amorphous In-Ga-Zn oxide (In:Ga:Zn = 1:2:1), O atom (neighbours Ga at 1.94 Å (which has 5 O), Ga at 1.98 Å (5 O), Zn at 1.99 Å (4 O), Zn at 2.48 Å (4 O); 2.53 Å from the defect) at an O vacancy (charge 0; the missing O was bonded to 1 In and 2 Zn; nearest metals Zn at 1.6 Å, In at 1.6 Å, Zn at 1.9 Å, Ga at 3.4 Å and Ga at 3.6 Å), 1 eV broadening, energy scale calibrated to ZnO's measured peak by LAK with a full core hole on r2SCAN geometries (remark: not checked against measurements; a learned potential made the glass) => peak cross-section of the O K-edge absorption (1st of 3 peaks) 1.00 Mb, peak cross-section of the O K-edge absorption (2nd of 3 peaks) 1.05 Mb, peak cross-section of the O K-edge absorption (3rd of 3 peaks) 0.53 Mb